Crystal  Symmetry  Case  Theory  Remark  Result
one K atom on free-standing graphene with a divacancy whose 4 rim atoms are replaced by N  -  where it lands  r²SCAN+rVV10  -  Bader partial charge of potassium 0.87 e; closest K–N distance 2.62 Å
gaseous Ag(MeCp)  -  name: (methylcyclopentadienyl)silver  PBE0-D3(BJ)//ωB97X-D3(BJ)  not checked against measurements  VIE 7.20 eV; adiabatic IP (cation undergoes rearrangement) 6.83 eV; electron affinity at the fixed neutral geometry 1.08 eV; adiabatic electron affinity 1.23 eV; first VDE of the corresponding monoanion 1.44 eV
0.25 ML O(hcp)/Ru(0001)-(2×2)  -  surface Ru atom (bonded to H and 9 Ru, and to Al of the adsorbate; 1.2 Å below the adsorbate-free surface's top heavy atom) beside reacted AlHMe2 (split into CH4Al (on O and Ru) and CH3 (on Ru)), coverage 0.99 × 10¹⁴ cm⁻²  r²SCAN ΔSCF on r²SCAN+rVV10 geometries  its lab check passed, but had no case like this; other products may be lower  Ru 3d5/2 core-level binding energy relative to EF (calibrated against one experimental peak) 279.72 eV; XPS chemical shift of Ru 3d5/2 from the substrate component -0.27 eV; Ru 3d5/2 BE shift from the substrate line (initial-state part only) -0.37 eV; final-state component of the Ru 3d5/2 CLS (referenced to the substrate line) 0.10 eV
gas-phase dissociative electron attachment e⁻ + SnH2(tBu) → SnH(tBu) + H⁻  -  -  ωB97M-V//ωB97X-D3(BJ)  not checked against measurements  thermochemical threshold at 0 K 1.30 eV
an adatom of Pt on free-standing monolayer InSe  -  -  DFT-HSE06  such sites, shapes and spins missed their lab check  total magnetic moment (spin only) in charge state +1 1 Bohr magnetons; Pt–Se bond length to the nearest neighbor (q = +1) 2.30 Å; Bader charge on Pt (q = +1) -0.34 e; total magnetic moment (spin only) in charge state 0 0.0 Bohr magnetons; Pt–Se bond length to the nearest neighbor (q = 0) 2.42 Å; Bader charge on Pt (q = 0) -0.44 e
the gas-phase reaction InH3(PMe3) → InH3 + PMe3  -  -  ωB97M(2)//PBE0-D3(BJ)  this method missed its lab check  bond dissociation enthalpy (BDE) at 298 K 85.0 kJ/mol
the aqueous cleavage of the Si-Ge bond of Si(GeH3)3-GeH3 (a cluster model of SiGe) by OH⁻  -  3 further explicit waters, etchant at 1 mol/L, associative path  ωB97M-V/C-PCM//B3LYP-D4  this method missed its lab check; the change with temperature is unreliable; ωB97M-V's barriers for Ge and SiGe are far above those from measured etch rates  log10 of the Eyring rate constant per bond (s⁻¹) at 80 °C and 1 M etchant 3.0
substitutional Re on the Hf site in freestanding 1T-HfS2 monolayer  -  -  rev-vdW-DF2  such values missed their lab check  acceptor ionization energy (0/-) 1.05 eV; charge-state transition level (0/-) under the CBM 0.17 eV; CTL (0/-1) w.r.t. vacuum -5.47 eV; charge-state transition level (-/2-) referenced to the VBM 1.49 eV; charge-state transition level (-/2-) under the CBM -0.27 eV; CTL (-1/-2) w.r.t. vacuum -5.03 eV
amorphous indium gallium zinc oxide with an atomic ratio of In:Ga:Zn = 2:2:1  -  Zn atom (bonded to 5 O at 1.93 to 2.30 Å), non-defective cell, melt-quench realization 8  DFT-r2SCAN  such values missed their lab check; a learned potential made the glass  ⁶⁷Zn quadrupole coupling constant (C_Q) -26.8 MHz; EFG tensor asymmetry 0.61
amorphous InGaZnO4 with a low mass density of 4.75 g cm⁻³  -  Ga atom (bonded to 4 O; 3.91 Å from the defect) at an O vacancy holding two H (charge 0; as two H on metals; the missing O was bonded to 2 In and 1 Ga; nearest metals Ga at 1.7 Å, In at 2.0 Å, In at 2.4 Å, Ga at 3.3 Å and Zn at 3.8 Å)  LAK on r²SCAN geometries  such values missed their lab check; a learned potential made the glass  ⁷¹Ga QCC (C_Q) 21.6 MHz
Rh  Fm-3m  Al-O pair (Al on Rh's site and interstitial O), 108-site supercell, 4.18 Å apart, sharing 1 host neighbour, O beside 4 Rh  DFT-r2SCAN  not checked against measurements; the interaction reaches far, so further shells and periodic images may matter  Eb (positive if bound) 0.103 eV
wurtzite ZnO  -  interstitial copper (Cu_i) diffusion, path: the lowest for long-range travel within one plane, charge +1  DFT-r2SCAN  a rival form or path lies close; not checked against measurements  lowest principal component of the activation elastic dipole tensor, transition state minus the orientation average of the ground state (positive if the crystal expands) -3.5 eV; middle principal value of the elastic dipole difference between the transition state and the orientational average of the ground state, positive for expansion -2.4 eV; maximum eigenvalue of the elastic dipole difference P_saddle − ⟨Pgs⟩, with ⟨ ⟩ the average over orientations (positive = expansive) -1.3 eV
bare Co(0001)  -  reaction Zr(NMe2)4 → C8H23N4Zr* + H* (by C-H scission; Zr(NMe2)4 = tetrakis(dimethylamido)zirconium), 0.84 nm² cell, gas at 10 Pa  transition-state theory on optB88-vdW//r²SCAN+rVV10  r2SCAN+rVV10 missed its lab check on sticking probabilities; assumes that the H is carried off; crowded by its periodic images; with estimated vibrations  log10 of the net rate per site in s⁻¹ at 150 °C, ignoring competing reactions 4.2; log10 of the net rate per site in s⁻¹ at 250 °C, ignoring competing reactions 4.1; log10 of the net rate per site in s⁻¹ at 350 °C, ignoring competing reactions 4.1; log10 of the net rate per site in s⁻¹ at 450 °C, ignoring competing reactions 4.1
single gas-phase pair of neutral Ag and Cs atoms  -  lowest electronic state found, unrestricted calculation  scalar-relativistic r²SCAN  -  ⟨S²⟩ value at R = 2.4 Å 0.00; ⟨S²⟩ value at R = 2.6 Å 0.00
the reaction SiO* → O* + Si* on Si-terminated tetragonal MoSi2(112)  -  -  harmonic transition-state theory on rev-vdW-DF2  this method missed its lab check on barriers  log₁₀(k_−1/s⁻¹), reverse step, per site with θ = 1 for each reacting adsorbate, T = 300 °C 6.1; common logarithm of the reaction probability per molecule striking the surface from the gas at 300 °C 0.0
oxidation of the Ge-Ge bond in the SiGe cluster model Ge(SiH3)2(OH)-GeH3 by aqueous H2O2  -  oxidation by a one-step mechanism, 1 mol dm⁻³ etchant, 3 explicit water molecules added  r²SCAN-D4/SMD//B3LYP-D4  this method missed its lab check; B3LYP-D4 and ωB97M-V disagree, so the saddle may be misplaced; ωB97M-V's barriers for Ge and SiGe are far above those from measured etch rates  Δ‡G at 25 °C (greatest increase from the reactants or any preceding local minimum) 92.2 kJ/mol; log10 of the Eyring rate constant per bond (s⁻¹) at 25 °C and 1 M etchant -3.4